Simulation summary

interstitial carbon at the asymmetric 48.9° Σ51 boundary (1 4̄ 0)/(1̄0 2̄ 7) in body-centred cubic molybdenum, site ranked 24 of 123 from the most stable by a learned potential, 0.81 solute atoms per nm² | DFT-PBEsol (remark: not checked against measurements) | E_seg relative to the most stable site in bulk Mo (negative if bound) -1.80 eV